tetragonal K₂TeBr₂Cl₄ [I4/m] / r2SCAN+rVV10 / electron density-of-states effective mass: 2.3 m₀ / effective density of states at the conduction band edge at 300 K: 8.9e+19 cm⁻³ / energy separation to the next conduction band: 0.66 eV / hole mass: 1.5 m₀ / hole DOS effective mass: 1.8 m₀ / hole effective density of states (Nv) at 300 K: 5.9e+19 cm⁻³
ZrSbSe4 [C2/m] / r2SCAN+rVV10 / Im ε_inter at ħω = 3 eV: 6.0 / Im ε_inter at ħω = 5 eV: 13